Relaxed structures from a DFT study of Ge at the Σ13 (510)[001] symmetric tilt grain boundary in bcc Mo

They can include metastable forms and reference structures, such as a clean host or a free molecule. Learned potentials proposed many of the starting structures, and made any amorphous part.

A periodic cell (1 Ge and 126 Mo atoms), relaxed in r2SCAN with the first 18 atoms held:
127
Lattice="4.7262 8.0329 0 -4.7262 8.0329 0 0 0 26.3832" pbc="T T T"
Mo -3.151 6.823 0
Mo 0 6.823 0
Mo 3.151 6.823 0
Mo -3.151 9.971 0
Mo 0 9.97 0
Mo 3.151 9.97 0
Mo 0 3.778 1.269
Mo -1.575 11.81 1.269
Mo 1.575 11.81 1.269
Mo 0 0.577 1.606
Mo -1.575 8.61 1.606
Mo 1.575 8.61 1.606
Mo 0 0.577 24.777
Mo -1.575 8.61 24.777
Mo 1.575 8.61 24.777
Mo 0 3.778 25.114
Mo -1.575 11.81 25.114
Mo 1.575 11.81 25.114
Mo -1.576 5.632 2.172
Mo 1.575 5.632 2.173
Mo 0 13.664 2.175
Mo -3.15 10.492 2.962
Mo 0 10.492 2.964
Mo 3.151 10.492 2.962
Mo -3.15 7.408 3.434
Mo 0.001 7.409 3.434
Mo 3.15 7.409 3.434
Mo 0 4.351 4.147
Mo -1.574 12.383 4.147
Mo 1.574 12.383 4.147
Mo 0 1.222 4.707
Mo -1.574 9.258 4.715
Mo 1.574 9.259 4.715
Mo -1.576 6.186 5.298
Mo 1.576 6.186 5.298
Mo 0 14.215 5.297
Mo -1.578 3.09 5.952
Mo 1.577 3.09 5.951
Mo -0.001 11.124 5.962
Mo -3.149 8.036 6.561
Mo 0 8.038 6.562
Mo 3.148 8.037 6.56
Mo -0.001 4.958 7.165
Mo -1.575 12.988 7.167
Mo 1.573 12.988 7.167
Mo -0.002 1.849 7.775
Mo -1.575 9.886 7.815
Mo 1.572 9.886 7.816
Mo -1.575 6.813 8.407
Mo 1.573 6.814 8.408
Mo -0.001 14.849 8.4
Mo -1.582 3.693 8.955
Mo 1.579 3.693 8.954
Mo -0.001 11.728 8.987
Mo -3.138 8.652 9.685
Mo -0.002 8.655 9.704
Mo 3.136 8.652 9.686
Mo -3.171 5.599 10.178
Mo -0.002 5.592 10.174
Mo 3.168 5.6 10.176
Mo -0.002 2.41 10.754
Mo -1.565 10.441 10.927
Mo 1.56 10.444 10.928
Mo -1.567 7.449 11.561
Mo 1.568 7.451 11.561
Mo 0.001 15.5 11.551
Mo -1.653 4.325 11.839
Mo 1.649 4.329 11.834
Mo -0.008 12.285 11.919
Ge 0.002 2.982 13.19
Mo -3.168 6.093 13.192
Mo 0.001 6.076 13.192
Mo 3.172 6.093 13.192
Mo -3.017 9.172 13.209
Mo 3.019 9.173 13.207
Mo 0.001 9.271 13.187
Mo -1.646 4.325 14.547
Mo 1.656 4.325 14.545
Mo 0.007 12.285 14.465
Mo -1.564 7.448 14.824
Mo 1.571 7.448 14.824
Mo 0.003 15.499 14.834
Mo -1.558 10.441 15.454
Mo 1.566 10.44 15.456
Mo 0.003 2.409 15.627
Mo -3.166 5.597 16.208
Mo 0.003 5.59 16.21
Mo 3.172 5.596 16.207
Mo 3.14 8.649 16.698
Mo -3.134 8.65 16.697
Mo 0.003 8.653 16.68
Mo -1.577 3.692 17.43
Mo 1.583 3.692 17.429
Mo 0.003 11.726 17.398
Mo -1.572 6.813 17.978
Mo 1.577 6.813 17.977
Mo 0.003 14.85 17.983
Mo 0.002 1.848 18.607
Mo -1.572 9.885 18.568
Mo 1.575 9.886 18.568
Mo 0.002 4.957 19.218
Mo -1.573 12.987 19.215
Mo 1.576 12.987 19.216
Mo -3.146 8.035 19.823
Mo 0.003 8.037 19.822
Mo 3.15 8.035 19.823
Mo -1.574 3.088 20.432
Mo 1.58 3.088 20.433
Mo 0.003 11.123 20.423
Mo -1.573 6.185 21.086
Mo 1.579 6.184 21.086
Mo 0.003 14.214 21.087
Mo 0.002 1.22 21.676
Mo -1.572 9.256 21.668
Mo 1.576 9.257 21.668
Mo 0.002 4.35 22.235
Mo -1.572 12.383 22.236
Mo 1.576 12.383 22.236
Mo -3.148 7.409 22.95
Mo 0.002 7.41 22.95
Mo 3.152 7.409 22.949
Mo -3.148 10.492 23.422
Mo 0.001 10.492 23.419
Mo 3.152 10.492 23.422
Mo -1.575 5.632 24.211
Mo 1.576 5.632 24.211
Mo 0.001 13.664 24.209

A periodic cell (1 Ge and 125 Mo atoms), relaxed in r2SCAN with the first 18 atoms held:
126
Lattice="4.7262 8.0329 0 -4.7262 8.0329 0 0 0 26.3832" pbc="T T T"
Mo -3.151 6.823 0
Mo 0 6.823 0
Mo 3.151 6.823 0
Mo -3.151 9.971 0
Mo 0 9.97 0
Mo 3.151 9.97 0
Mo 0 3.778 1.269
Mo -1.575 11.81 1.269
Mo 1.575 11.81 1.269
Mo 0 0.577 1.606
Mo -1.575 8.61 1.606
Mo 1.575 8.61 1.606
Mo 0 0.577 24.777
Mo -1.575 8.61 24.777
Mo 1.575 8.61 24.777
Mo 0 3.778 25.114
Mo -1.575 11.81 25.114
Mo 1.575 11.81 25.114
Mo -1.574 5.63 2.201
Mo 1.576 5.632 2.194
Mo 0 13.663 2.199
Mo -3.15 10.5 2.984
Mo 0 10.496 2.978
Mo 3.151 10.495 2.977
Mo -3.15 7.414 3.45
Mo 0.001 7.413 3.459
Mo 3.152 7.413 3.459
Mo 0.003 4.352 4.176
Mo -1.576 12.385 4.176
Mo 1.577 12.385 4.175
Mo 0.003 1.232 4.744
Mo -1.576 9.264 4.744
Mo 1.577 9.263 4.745
Mo -1.573 6.188 5.339
Mo 1.576 6.187 5.329
Mo 0 14.221 5.337
Mo -1.575 3.091 5.997
Mo 1.575 3.104 6.019
Mo 0 11.125 5.996
Mo -3.15 8.047 6.594
Mo -0.002 8.043 6.603
Mo 3.152 8.043 6.603
Mo 0.002 4.956 7.208
Mo -1.576 12.99 7.208
Mo 1.577 12.988 7.207
Mo 0.001 1.859 7.863
Mo -1.576 9.893 7.863
Mo 1.575 9.894 7.87
Mo -1.583 6.824 8.446
Mo 1.577 6.819 8.438
Mo 0.01 14.857 8.445
Mo -1.576 3.696 9.029
Mo 0.001 11.728 9.028
Mo 1.575 3.698 9.105
Mo -3.151 8.661 9.748
Mo -0.004 8.673 9.743
Mo 3.154 8.675 9.742
Mo -3.153 5.569 10.217
Mo -0.026 5.614 10.205
Mo 3.174 5.616 10.202
Mo -0.001 2.392 10.989
Mo -1.576 10.425 10.987
Mo 1.573 10.425 11.006
Mo 1.576 7.449 11.568
Mo -1.585 7.452 11.587
Mo 0.012 15.487 11.588
Ge 1.577 4.34 11.838
Mo -1.586 4.223 11.934
Mo 0.001 12.261 11.931
Mo -3.15 6.067 13.189
Mo 0.003 6.088 13.171
Mo 3.152 6.093 13.171
Mo -3.15 9.167 13.221
Mo -0.005 9.243 13.212
Mo 3.157 9.246 13.212
Mo 1.579 4.193 14.37
Mo -1.578 4.239 14.457
Mo 0.013 12.271 14.456
Mo -1.576 7.433 14.79
Mo 1.578 7.426 14.781
Mo 0.008 15.466 14.791
Mo 0.007 2.383 15.376
Mo -1.576 10.417 15.375
Mo 1.579 10.411 15.378
Mo 0.02 5.529 16.139
Mo 3.135 5.529 16.138
Mo -3.149 5.555 16.166
Mo -3.148 8.639 16.649
Mo 0.004 8.624 16.636
Mo 3.151 8.624 16.637
Mo 1.577 3.665 17.342
Mo -1.572 3.664 17.354
Mo 0.001 11.697 17.355
Mo -1.572 6.79 17.925
Mo 1.577 6.784 17.917
Mo 0 14.822 17.925
Mo 0.002 1.83 18.516
Mo -1.574 9.863 18.515
Mo 1.577 9.864 18.516
Mo 0.002 4.93 19.169
Mo -1.575 12.963 19.168
Mo 1.577 12.963 19.175
Mo -3.149 8.014 19.782
Mo 0.002 8.016 19.779
Mo 3.152 8.016 19.779
Mo -1.574 3.071 20.388
Mo 1.577 3.069 20.385
Mo 0.003 11.103 20.388
Mo -1.573 6.169 21.047
Mo 1.578 6.168 21.046
Mo 0.002 14.201 21.047
Mo 0.002 1.212 21.638
Mo -1.573 9.246 21.638
Mo 1.577 9.245 21.637
Mo 0.001 4.337 22.207
Mo -1.574 12.37 22.206
Mo 1.576 12.37 22.207
Mo -3.15 7.404 22.925
Mo 0.001 7.403 22.925
Mo 3.152 7.404 22.924
Mo -3.15 10.488 23.404
Mo 0.001 10.487 23.405
Mo 3.152 10.487 23.404
Mo -1.575 5.628 24.186
Mo 1.577 5.627 24.185
Mo 0 13.66 24.185

A periodic cell (1 Ge and 125 Mo atoms), relaxed in r2SCAN with the first 18 atoms held:
126
Lattice="4.7262 8.0329 0 -4.7262 8.0329 0 0 0 26.3832" pbc="T T T"
Mo -3.151 6.823 0
Mo 0 6.823 0
Mo 3.151 6.823 0
Mo -3.151 9.971 0
Mo 0 9.97 0
Mo 3.151 9.97 0
Mo 0 3.778 1.269
Mo -1.575 11.81 1.269
Mo 1.575 11.81 1.269
Mo 0 0.577 1.606
Mo -1.575 8.61 1.606
Mo 1.575 8.61 1.606
Mo 0 0.577 24.777
Mo -1.575 8.61 24.777
Mo 1.575 8.61 24.777
Mo 0 3.778 25.114
Mo -1.575 11.81 25.114
Mo 1.575 11.81 25.114
Mo -1.575 5.629 2.201
Mo 1.575 5.628 2.201
Mo -0.001 13.662 2.199
Mo -3.153 10.492 2.982
Mo -0.001 10.492 2.981
Mo 3.151 10.492 2.981
Mo -3.151 7.408 3.462
Mo -0.001 7.407 3.458
Mo 3.15 7.408 3.462
Mo -0.002 4.345 4.183
Mo -1.578 12.377 4.176
Mo 1.574 12.377 4.175
Mo -0.002 1.221 4.742
Mo -1.577 9.255 4.748
Mo 1.575 9.254 4.748
Mo -1.577 6.178 5.341
Mo 1.571 6.178 5.341
Mo -0.002 14.211 5.338
Mo -1.577 3.082 6.003
Mo 1.569 3.081 6.004
Mo -0.004 11.114 5.999
Mo -3.153 8.028 6.609
Mo -0.004 8.027 6.603
Mo 3.145 8.029 6.609
Mo -0.004 4.952 7.238
Mo -1.581 12.974 7.21
Mo 1.573 12.974 7.209
Mo -0.005 1.849 7.862
Mo -1.581 9.877 7.872
Mo 1.571 9.877 7.871
Mo -1.575 6.802 8.464
Mo 1.566 6.802 8.463
Mo -0.005 14.836 8.46
Mo -1.584 3.682 9.041
Mo 1.571 3.682 9.043
Mo -0.006 11.715 9.033
Mo -0.006 8.646 9.742
Mo -3.159 8.653 9.747
Mo 3.149 8.655 9.747
Mo -3.162 5.564 10.22
Mo 3.147 5.566 10.22
Mo -0.007 5.571 10.299
Mo -0.009 2.378 11.003
Mo -1.587 10.428 10.997
Mo 1.568 10.429 10.996
Mo -1.589 7.466 11.592
Mo 1.584 7.465 11.591
Mo -0.003 15.478 11.588
Mo -1.592 4.236 11.938
Mo 1.567 4.236 11.938
Mo -0.014 12.265 11.928
Mo -3.166 6.074 13.192
Ge 0.001 6.07 13.192
Mo 3.166 6.075 13.192
Mo -3.158 9.218 13.194
Mo 0 9.196 13.189
Mo 3.157 9.218 13.19
Mo -1.567 4.235 14.446
Mo 1.593 4.237 14.447
Mo 0.014 12.265 14.455
Mo -1.581 7.465 14.793
Mo 1.592 7.467 14.792
Mo 0.006 15.477 14.796
Mo 0.009 2.378 15.38
Mo -1.568 10.428 15.385
Mo 1.587 10.428 15.388
Mo 0.008 5.57 16.085
Mo -3.148 5.564 16.164
Mo 3.163 5.564 16.164
Mo 0.005 8.645 16.641
Mo -3.148 8.653 16.635
Mo 3.16 8.653 16.636
Mo -1.572 3.682 17.341
Mo 1.584 3.682 17.342
Mo 0.006 11.715 17.351
Mo -1.565 6.803 17.921
Mo 1.576 6.804 17.92
Mo 0.005 14.838 17.924
Mo 0.005 1.85 18.521
Mo -1.571 9.878 18.51
Mo 1.581 9.878 18.512
Mo 0.005 4.952 19.144
Mo -1.573 12.975 19.174
Mo 1.582 12.975 19.174
Mo -3.144 8.028 19.775
Mo 0.005 8.027 19.781
Mo 3.154 8.028 19.775
Mo -1.569 3.081 20.381
Mo 1.578 3.081 20.381
Mo 0.004 11.114 20.385
Mo -1.57 6.178 21.043
Mo 1.578 6.177 21.042
Mo 0.004 14.211 21.046
Mo 0.004 1.22 21.641
Mo -1.572 9.253 21.634
Mo 1.579 9.253 21.635
Mo 0.004 4.345 22.2
Mo -1.572 12.378 22.207
Mo 1.58 12.377 22.208
Mo -3.148 7.409 22.922
Mo 0.003 7.408 22.926
Mo 3.152 7.409 22.922
Mo -3.149 10.492 23.402
Mo 0.002 10.492 23.402
Mo 3.154 10.493 23.402
Mo -1.574 5.629 24.182
Mo 1.577 5.629 24.182
Mo 0.001 13.663 24.185

A periodic cell (1 Ge and 125 Mo atoms), relaxed in r2SCAN with the first 18 atoms held:
126
Lattice="4.7262 8.0329 0 -4.7262 8.0329 0 0 0 26.3832" pbc="T T T"
Mo -3.151 6.823 0
Mo 0 6.823 0
Mo 3.151 6.823 0
Mo -3.151 9.971 0
Mo 0 9.97 0
Mo 3.151 9.97 0
Mo 0 3.778 1.269
Mo -1.575 11.81 1.269
Mo 1.575 11.81 1.269
Mo 0 0.577 1.606
Mo -1.575 8.61 1.606
Mo 1.575 8.61 1.606
Mo 0 0.577 24.777
Mo -1.575 8.61 24.777
Mo 1.575 8.61 24.777
Mo 0 3.778 25.114
Mo -1.575 11.81 25.114
Mo 1.575 11.81 25.114
Mo -1.576 5.631 2.193
Mo 1.575 5.63 2.195
Mo -0.001 13.664 2.194
Mo -3.152 10.496 2.978
Mo 0 10.495 2.977
Mo 3.15 10.496 2.978
Mo -3.152 7.413 3.456
Mo 0 7.413 3.457
Mo 3.151 7.414 3.456
Mo 0 4.352 4.171
Mo -1.575 12.385 4.174
Mo 1.576 12.385 4.175
Mo 0 1.235 4.749
Mo -1.575 9.263 4.74
Mo 1.575 9.263 4.74
Mo -1.576 6.188 5.333
Mo 1.575 6.188 5.334
Mo 0 14.222 5.33
Mo -1.578 3.094 5.988
Mo 1.576 3.095 5.988
Mo -0.001 11.124 5.997
Mo -3.155 8.036 6.591
Mo -0.001 8.043 6.596
Mo 3.152 8.035 6.591
Mo -0.001 4.956 7.201
Mo -1.577 12.984 7.206
Mo 1.575 12.985 7.206
Mo -0.002 1.869 7.862
Mo -1.578 9.895 7.86
Mo 1.573 9.896 7.861
Mo -1.578 6.824 8.441
Mo 1.574 6.824 8.441
Mo -0.002 14.843 8.45
Mo -1.579 3.701 9.023
Mo 1.576 3.702 9.023
Mo -0.002 11.728 9.028
Mo -3.138 8.644 9.703
Mo 3.135 8.645 9.704
Mo -0.002 8.672 9.743
Mo -3.152 5.578 10.226
Mo -0.003 5.628 10.184
Mo 3.145 5.579 10.225
Mo -1.599 10.445 10.996
Mo 1.588 10.444 10.996
Ge -0.004 2.223 11.145
Mo -1.573 7.456 11.584
Mo 1.573 7.456 11.585
Mo 0.001 15.525 11.595
Mo -1.529 4.243 11.881
Mo 1.513 4.242 11.884
Mo -0.009 12.276 11.927
Mo -3.154 6.084 13.189
Mo 0.003 6.088 13.177
Mo 3.159 6.085 13.189
Mo 0.001 9.241 13.203
Mo -3.13 9.228 13.303
Mo 3.132 9.228 13.302
Mo -1.583 4.243 14.416
Mo 1.606 4.244 14.416
Mo 0.011 12.287 14.458
Mo -1.567 7.441 14.793
Mo 1.581 7.439 14.794
Mo 0.007 15.478 14.819
Mo 0.009 2.405 15.393
Mo -1.565 10.427 15.386
Mo 1.583 10.426 15.384
Mo 0.007 5.55 16.152
Mo -3.141 5.56 16.164
Mo 3.155 5.56 16.164
Mo -3.145 8.644 16.648
Mo 0.006 8.642 16.643
Mo 3.157 8.644 16.648
Mo -1.569 3.678 17.35
Mo 1.58 3.678 17.35
Mo 0.006 11.708 17.364
Mo -1.57 6.798 17.929
Mo 1.579 6.797 17.929
Mo 0.005 14.833 17.934
Mo 0.005 1.843 18.525
Mo -1.57 9.874 18.523
Mo 1.581 9.875 18.523
Mo 0.005 4.938 19.176
Mo -1.571 12.972 19.179
Mo 1.581 12.972 19.178
Mo -3.146 8.025 19.787
Mo 0.004 8.023 19.785
Mo 3.154 8.025 19.787
Mo -1.571 3.078 20.39
Mo 1.58 3.078 20.39
Mo 0.005 11.109 20.394
Mo -1.571 6.175 21.052
Mo 1.579 6.175 21.052
Mo 0.004 14.209 21.053
Mo 0.004 1.218 21.642
Mo -1.571 9.249 21.642
Mo 1.579 9.249 21.642
Mo 0.004 4.341 22.211
Mo -1.572 12.374 22.21
Mo 1.579 12.375 22.21
Mo -3.148 7.406 22.929
Mo 0.003 7.406 22.928
Mo 3.153 7.406 22.929
Mo -3.148 10.489 23.406
Mo 0.002 10.49 23.407
Mo 3.153 10.49 23.406
Mo -1.574 5.629 24.189
Mo 1.577 5.628 24.189
Mo 0.002 13.662 24.189

A periodic cell (1 Ge and 125 Mo atoms), relaxed in r2SCAN with the first 18 atoms held:
126
Lattice="4.7262 8.0329 0 -4.7262 8.0329 0 0 0 26.3832" pbc="T T T"
Mo -3.151 6.823 0
Mo 0 6.823 0
Mo 3.151 6.823 0
Mo -3.151 9.971 0
Mo 0 9.97 0
Mo 3.151 9.97 0
Mo 0 3.778 1.269
Mo -1.575 11.81 1.269
Mo 1.575 11.81 1.269
Mo 0 0.577 1.606
Mo -1.575 8.61 1.606
Mo 1.575 8.61 1.606
Mo 0 0.577 24.777
Mo -1.575 8.61 24.777
Mo 1.575 8.61 24.777
Mo 0 3.778 25.114
Mo -1.575 11.81 25.114
Mo 1.575 11.81 25.114
Mo -1.575 5.629 2.204
Mo 1.574 5.629 2.204
Mo 0 13.664 2.198
Mo -3.154 10.493 2.981
Mo -0.001 10.495 2.981
Mo 3.152 10.494 2.981
Mo -3.15 7.412 3.463
Mo -0.001 7.411 3.452
Mo 3.149 7.411 3.463
Mo -0.001 4.356 4.19
Mo -1.578 12.38 4.176
Mo 1.576 12.38 4.177
Mo -0.001 1.232 4.74
Mo 1.575 9.26 4.75
Mo -1.577 9.26 4.75
Mo -1.574 6.183 5.336
Mo 1.571 6.183 5.337
Mo -0.001 14.217 5.338
Mo -1.579 3.085 5.997
Mo 1.573 3.086 5.997
Mo -0.003 11.12 6.001
Mo -3.158 8.038 6.602
Mo -0.002 8.03 6.589
Mo 3.153 8.038 6.603
Mo -1.575 12.982 7.205
Mo 1.57 12.983 7.205
Mo -0.002 4.948 7.252
Mo -0.003 1.844 7.873
Mo -1.579 9.895 7.869
Mo 1.573 9.895 7.868
Mo -1.598 6.832 8.425
Mo 1.591 6.832 8.426
Mo -0.003 14.837 8.449
Mo -1.587 3.679 9.026
Mo 1.58 3.68 9.027
Mo -0.004 11.709 9.036
Mo -0.004 8.629 9.748
Mo -3.159 8.652 9.731
Mo 3.151 8.652 9.732
Mo -3.16 5.571 10.215
Mo 3.151 5.572 10.215
Ge -0.006 5.688 10.223
Mo -0.006 2.365 10.995
Mo -1.587 10.429 11.015
Mo 1.575 10.43 11.016
Mo -1.599 7.481 11.599
Mo 1.597 7.479 11.599
Mo -0.001 15.489 11.589
Mo -1.557 4.233 11.884
Mo 1.54 4.231 11.883
Mo -0.012 12.262 11.94
Mo 0.002 6.059 13.126
Mo -3.152 6.077 13.183
Mo 3.156 6.077 13.183
Mo -3.146 9.229 13.185
Mo 0 9.229 13.228
Mo 3.147 9.227 13.186
Mo -1.584 4.217 14.41
Mo 1.606 4.216 14.409
Mo 0.012 12.273 14.46
Mo -1.565 7.419 14.788
Mo 1.576 7.42 14.789
Mo 0.006 15.475 14.793
Mo 0.009 2.395 15.383
Mo -1.563 10.409 15.386
Mo 1.581 10.409 15.387
Mo 0.006 5.549 16.128
Mo -3.14 5.551 16.154
Mo 3.153 5.551 16.153
Mo -3.146 8.635 16.634
Mo 0.005 8.631 16.637
Mo 3.156 8.634 16.634
Mo -1.568 3.67 17.345
Mo 1.579 3.669 17.345
Mo 0.005 11.7 17.357
Mo -1.569 6.789 17.92
Mo 1.579 6.788 17.921
Mo 0.005 14.825 17.923
Mo 0.004 1.835 18.517
Mo -1.571 9.865 18.514
Mo 1.58 9.866 18.515
Mo 0.004 4.933 19.164
Mo -1.572 12.965 19.171
Mo 1.58 12.964 19.171
Mo -3.147 8.018 19.778
Mo 0.004 8.017 19.779
Mo 3.155 8.018 19.778
Mo -1.571 3.071 20.385
Mo 1.579 3.071 20.385
Mo 0.004 11.105 20.387
Mo -1.571 6.169 21.045
Mo 1.579 6.169 21.045
Mo 0.004 14.203 21.046
Mo 0.004 1.213 21.638
Mo -1.572 9.246 21.637
Mo 1.579 9.246 21.637
Mo 0.003 4.338 22.205
Mo -1.573 12.371 22.207
Mo 1.579 12.371 22.207
Mo -3.148 7.404 22.924
Mo 0.002 7.404 22.924
Mo 3.153 7.404 22.924
Mo -3.149 10.488 23.404
Mo 0.002 10.488 23.403
Mo 3.153 10.488 23.404
Mo -1.574 5.628 24.184
Mo 1.577 5.627 24.184
Mo 0.001 13.661 24.184

A periodic cell (1 Ge and 125 Mo atoms), relaxed in r2SCAN with the first 18 atoms held:
126
Lattice="4.7262 8.0329 0 -4.7262 8.0329 0 0 0 26.3832" pbc="T T T"
Mo -3.151 6.823 0
Mo 0 6.823 0
Mo 3.151 6.823 0
Mo -3.151 9.971 0
Mo 0 9.97 0
Mo 3.151 9.97 0
Mo 0 3.778 1.269
Mo -1.575 11.81 1.269
Mo 1.575 11.81 1.269
Mo 0 0.577 1.606
Mo -1.575 8.61 1.606
Mo 1.575 8.61 1.606
Mo 0 0.577 24.777
Mo -1.575 8.61 24.777
Mo 1.575 8.61 24.777
Mo 0 3.778 25.114
Mo -1.575 11.81 25.114
Mo 1.575 11.81 25.114
Mo -1.576 5.631 2.188
Mo 1.575 5.63 2.19
Mo -0.001 13.663 2.19
Mo -3.152 10.491 2.973
Mo -0.001 10.492 2.976
Mo 3.15 10.493 2.975
Mo -0.001 7.408 3.449
Mo 3.15 7.408 3.449
Mo -3.151 7.408 3.452
Mo -0.002 4.347 4.167
Mo -1.576 12.38 4.167
Mo 1.574 12.379 4.165
Mo -0.002 1.222 4.734
Mo -1.576 9.255 4.734
Mo 1.574 9.255 4.737
Mo -1.577 6.18 5.324
Mo 1.574 6.182 5.326
Mo -0.001 14.213 5.325
Mo -1.579 3.086 5.989
Mo 1.573 3.085 5.979
Mo -0.003 11.119 5.989
Mo -3.153 8.033 6.592
Mo -0.002 8.031 6.586
Mo 3.147 8.031 6.585
Mo -0.003 4.948 7.199
Mo -1.579 12.981 7.199
Mo 1.572 12.982 7.193
Mo -0.008 1.851 7.839
Mo -1.576 9.885 7.839
Mo 1.571 9.884 7.858
Mo -1.575 6.8 8.434
Mo 1.572 6.809 8.448
Mo -0.007 14.833 8.435
Mo -1.578 3.684 9.025
Mo 1.571 3.678 9.003
Mo -0.005 11.717 9.024
Mo -3.155 8.638 9.697
Mo -0.001 8.655 9.718
Mo 3.142 8.654 9.718
Mo -3.156 5.562 10.209
Mo -0.003 5.574 10.217
Mo 3.141 5.574 10.216
Mo -0.012 2.4 10.946
Mo -1.58 10.433 10.946
Mo 1.567 10.426 10.999
Mo -1.563 7.459 11.557
Mo 1.574 7.459 11.596
Mo -0.014 15.491 11.558
Mo -1.594 4.248 11.934
Mo 1.563 4.27 11.908
Mo -0.006 12.28 11.931
Mo -3.149 6.144 13.192
Mo -0.005 6.082 13.193
Mo 3.162 6.08 13.192
Mo -0.032 9.225 13.191
Mo 3.185 9.222 13.193
Ge -3.146 9.34 13.191
Mo -1.566 4.248 14.453
Mo 1.591 4.269 14.477
Mo 0.021 12.281 14.452
Mo -1.554 7.459 14.826
Mo 1.583 7.46 14.787
Mo -0.006 15.492 14.825
Mo 0.008 2.399 15.436
Mo -1.56 10.434 15.44
Mo 1.587 10.426 15.385
Mo -3.142 5.561 16.175
Mo 0.012 5.574 16.168
Mo 3.157 5.574 16.168
Mo -3.143 8.636 16.686
Mo 0.011 8.654 16.666
Mo 3.154 8.654 16.665
Mo -1.565 3.685 17.361
Mo 1.584 3.678 17.382
Mo 0.007 11.716 17.361
Mo -1.565 6.802 17.95
Mo 1.582 6.81 17.936
Mo 0.003 14.834 17.949
Mo 0.003 1.852 18.543
Mo -1.565 9.884 18.546
Mo 1.582 9.884 18.526
Mo 0.006 4.948 19.185
Mo -1.57 12.982 19.184
Mo 1.581 12.982 19.19
Mo -3.145 8.033 19.792
Mo 0.007 8.03 19.798
Mo 3.156 8.031 19.798
Mo -1.57 3.086 20.395
Mo 1.582 3.085 20.405
Mo 0.006 11.119 20.395
Mo -1.57 6.179 21.06
Mo 1.581 6.181 21.059
Mo 0.006 14.212 21.059
Mo 0.004 1.221 21.648
Mo -1.57 9.254 21.649
Mo 1.58 9.254 21.647
Mo 0.004 4.347 22.216
Mo -1.571 12.379 22.216
Mo 1.58 12.379 22.218
Mo -3.148 7.409 22.932
Mo 0.003 7.409 22.935
Mo 3.154 7.409 22.935
Mo -3.148 10.492 23.411
Mo 0.003 10.493 23.408
Mo 3.154 10.493 23.408
Mo -1.574 5.631 24.196
Mo 1.577 5.63 24.194
Mo 0.001 13.663 24.194

A slab (1 Ge and 126 Mo atoms), relaxed in r2SCAN with the first 18 atoms held:
127
Lattice="4.7262 8.0329 0 -4.7262 8.0329 0 0 0 38.15" pbc="T T F"
Mo -0.001 0.581 16.855
Mo -1.576 8.614 16.855
Mo 1.574 8.614 16.855
Mo -0.001 3.778 17.191
Mo -1.576 11.811 17.191
Mo 1.574 11.811 17.191
Mo -3.152 6.834 18.464
Mo -0.001 6.834 18.464
Mo 3.15 6.834 18.464
Mo -3.152 9.975 18.459
Mo -0.001 9.975 18.459
Mo 3.15 9.975 18.459
Mo -0.001 3.777 19.731
Mo -1.576 11.81 19.731
Mo 1.574 11.81 19.731
Mo -0.001 0.579 20.065
Mo -1.576 8.612 20.065
Mo 1.574 8.612 20.065
Mo -1.576 4.219 6.505
Mo 1.575 4.22 6.505
Mo -0.001 12.252 6.505
Mo -1.575 7.397 7.108
Mo 1.575 7.394 7.108
Mo -0.001 15.43 7.108
Mo -0.001 2.528 7.527
Mo -1.576 10.561 7.527
Mo 1.575 10.561 7.527
Mo -3.151 5.579 8.118
Mo -0.001 5.579 8.118
Mo 3.15 5.579 8.118
Mo -3.151 8.633 8.733
Mo -0.001 8.633 8.733
Mo 3.15 8.633 8.733
Mo -1.576 3.691 9.407
Mo 1.575 3.691 9.407
Mo 0 11.723 9.407
Mo -1.576 6.794 10.054
Mo 1.575 6.795 10.054
Mo -0.001 14.827 10.054
Mo -0.001 1.84 10.616
Mo -1.576 9.873 10.616
Mo 1.575 9.873 10.616
Mo -0.001 4.947 11.225
Mo -1.576 12.98 11.225
Mo 1.575 12.98 11.225
Mo -3.151 8.029 11.87
Mo -0.001 8.028 11.87
Mo 3.15 8.028 11.87
Mo -1.576 3.087 12.464
Mo 1.575 3.088 12.464
Mo -0.001 11.12 12.464
Mo -1.576 6.18 13.14
Mo 1.575 6.18 13.14
Mo -0.001 14.213 13.14
Mo -0.001 1.228 13.719
Mo -1.576 9.261 13.719
Mo 1.575 9.261 13.719
Mo -0.001 4.349 14.279
Mo -1.576 12.382 14.279
Mo 1.575 12.382 14.279
Mo -3.152 7.412 15.007
Mo -0.001 7.412 15.007
Mo 3.15 7.412 15.007
Mo -3.151 10.495 15.478
Mo -0.001 10.495 15.479
Mo 3.15 10.495 15.478
Mo -1.576 5.632 16.269
Mo 1.575 5.632 16.269
Mo -0.001 13.665 16.269
Mo -1.576 5.631 20.656
Mo 1.574 5.631 20.656
Mo -0.001 13.664 20.658
Mo -3.151 10.499 21.436
Mo -0.001 10.499 21.437
Mo 3.15 10.499 21.436
Mo -3.152 7.412 21.91
Mo -0.001 7.412 21.911
Mo 3.15 7.412 21.91
Mo -0.001 4.351 22.641
Mo -1.577 12.384 22.639
Mo 1.575 12.384 22.639
Mo -0.001 1.23 23.198
Mo -1.577 9.263 23.198
Mo 1.576 9.263 23.198
Mo -1.576 6.186 23.792
Mo 1.575 6.186 23.792
Mo -0.001 14.22 23.794
Mo -1.574 3.098 24.463
Mo 1.573 3.098 24.463
Mo -0.001 11.131 24.464
Mo -3.15 8.034 25.037
Mo -0.001 8.032 25.037
Mo 3.149 8.034 25.037
Mo -0.001 4.952 25.682
Mo -1.577 12.984 25.678
Mo 1.576 12.984 25.678
Mo 0 1.863 26.306
Mo -1.576 9.893 26.304
Mo 1.575 9.893 26.304
Mo -1.576 6.805 26.91
Mo 1.575 6.805 26.91
Mo 0 14.846 26.911
Mo -1.586 3.713 27.549
Mo 1.585 3.713 27.549
Mo 0 11.743 27.535
Mo -3.141 8.656 28.121
Mo 0 8.652 28.11
Mo 3.141 8.656 28.121
Mo 0 5.548 28.742
Mo -3.161 5.557 28.731
Mo 3.16 5.557 28.731
Mo 0 2.456 29.421
Mo -1.558 10.488 29.434
Mo 1.557 10.488 29.434
Mo -1.56 7.417 30.037
Mo 1.56 7.417 30.038
Mo 0 15.479 30.029
Mo -1.623 4.382 30.622
Mo 1.623 4.382 30.622
Mo 0 12.453 30.591
Mo 0 9.172 31.078
Mo -3.167 9.315 31.113
Mo 3.167 9.315 31.113
Mo -3.15 6.191 31.642
Mo 3.15 6.19 31.642
Mo 0 6.005 31.689
Ge 0 3.081 32.218
